crystal; space group; system; method; remark; Debye temperature derived from elastic moduli [K]
triclinic silver dimolybdate; -; -; r2SCAN meta-GGA; -; 258.1
Y4SnAsS2; P2/m; with the lattice vectors of Y4SnSbS2; DFT (PBEsol); -; 319.5
TlLaIn2Cl6; R3; -; r2SCAN meta-GGA; doubtful: it relaxed to a cell whose proportions differ from the given one's by over 8%; 81.12
NaAlS2; P-3m1; -; DFT-LDA; -; 504.1